DFT results

fluorinated m-HfO2(001) with a bridging-F coverage of 7.6 nm⁻², subsequently modified by exchanging O for 2 F at 0.9 nm⁻², recoil ejection of HfF3 from the surface, outward-normal kick to the whole HfF3 group incl. shared ligands, 4 Hf-O and 3 F-Hf bonds to the surface, Hf 2.30 Å below the highest atom, 1.06 nm² cell, 0 K, one trajectory, 23.94 eV recoil; r2SCAN molecular dynamics (remark: may be off, as the trajectory didn't conserve energy well); off-normal angle of the HfF3O trajectory as it gets clear of the surface: 29 °; in-plane centre-of-mass kinetic energy of the HfF3O group as it comes free: 0.84 eV; internal kinetic energy of HfF3O at the moment of escape: 0.42 eV; slab KE as the HfF3O fragment clears the surface: 3.79 eV; maximum displacement magnitude among slab atoms when the HfF3O has just cleared the surface: 2.34 Å
one-layer MoS2 bearing 8.6 added O atoms per nm², recoil ejection of SO from the surface, SO with 2 S-O bonds to the surface given 3.075 eV of translational energy straight out along the normal, its S starting 3.25 Å under the highest atom, single run in a 1.40 nm² cell at 0 K; r2SCAN molecular dynamics (remark: may be off, as the trajectory didn't conserve energy well); off-normal angle of the SO2 trajectory as it gets clear of the surface: 33 °; in-plane centre-of-mass kinetic energy of the SO2 group as it comes free: 0.10 eV; internal kinetic energy of SO2 at the moment of escape: 0.17 eV; slab KE as the SO2 fragment clears the surface: 1.42 eV; maximum displacement magnitude among slab atoms when the SO2 has just cleared the surface: 2.51 Å
initially bare amorphous InGaZnO4, then modified (added HF: 7.7 per nm²), recoil ejection of InF from the surface, kick along the outward normal to the group InF as a whole, which has 3 In-O and 2 In-F bonds to the surface and whose In lies 1.80 Å below the highest atom, 1.16 nm² cell at 0 K, one trajectory after a recoil of 8.361 eV; r2SCAN molecular dynamics (remark: may be off, as the trajectory didn't conserve energy well; a learned potential made the glass); off-normal angle of the InF2(OH) trajectory as it gets clear of the surface: 19 °; in-plane centre-of-mass kinetic energy of the InF2(OH) group as it comes free: 0.04 eV; internal kinetic energy of InF2(OH) at the moment of escape: 0.96 eV; slab KE as the InF2(OH) fragment clears the surface: 1.08 eV; maximum displacement magnitude among slab atoms when the InF2(OH) has just cleared the surface: 2.27 Å
Si0.5Ge0.5(100)-(2 × 1) with singly H-capped dimer atoms and 13.1 × 10¹⁴ cm⁻² of added O, recoil ejection of Si(OH)2 from the surface, Si(OH)2 with 2 Si-O bonds to the surface given 12.34 eV of translational energy straight out along the normal, its Si starting 1.80 Å under the highest atom, single run in a 1.22 nm² cell at 0 K; r2SCAN molecular dynamics; off-normal angle of the SiO(OH)2 trajectory as it gets clear of the surface: 30 °; in-plane centre-of-mass kinetic energy of the SiO(OH)2 group as it comes free: 0.17 eV; internal kinetic energy of SiO(OH)2 at the moment of escape: 1.90 eV; slab KE as the SiO(OH)2 fragment clears the surface: 1.33 eV; maximum displacement magnitude among slab atoms when the SiO(OH)2 has just cleared the surface: 0.99 Å